{"compound": "one Cl atom on free-standing monolayer h-BN with a divacancy", "method": "HSE06-D3(BJ) on r²SCAN+rVV10 geometries", "remark": "r2SCAN+rVV10 missed the one such barrier measured; bonds of the sheet break open; partly strain, at r2SCAN+rVV10's lattice constant", "saddle-point energy for passage through the sheet relative to the isolated atom [eV]": -3.77, "energy relative to ½ Cl2 (at the transition state for passing through) [eV]": -2.45, "energy relative to an adatom on the pristine sheet (at the transition state for passing through) [eV]": -3.27}
{"compound": "amorphous Ru80P20", "system": "without spin", "method": "RPBE on rescaled r²SCAN cells", "remark": "not checked against measurements; a learned potential made the glass", "mass density [g/cm3]": 10.31}